Simulation summary

## SnGa₂Pt₂RhY₃ [Amm2, #38]
DFT (r2SCAN) results
⟨q_Bader⟩(Y): 1.73 e
⟨q_Bader⟩(Rh): -1.25 e
⟨q_Bader⟩(Pt): -1.84 e
⟨q_Bader⟩(Ga): -0.07 e
⟨q_Bader⟩(Sn): -0.11 e

## D022 zirconium trialuminide [I4/mmm, #139]
DFT (r2SCAN) results
⟨q_Bader⟩(Zr): 0.88 e
⟨q_Bader⟩(Al): -0.29 e

## Bi₄Pd₈Se [Pmm2, #25]
DFT (r2SCAN) results
⟨q_Bader⟩(Pd): -0.23 e
⟨q_Bader⟩(Bi): 0.53 e
⟨q_Bader⟩(Se): -0.33 e

## Pd₁₄NiV [P4/mmm, #123]
DFT (r2SCAN) results
⟨q_Bader⟩(V): 1.32 e
⟨q_Bader⟩(Ni): 0.39 e
⟨q_Bader⟩(Pd): -0.12 e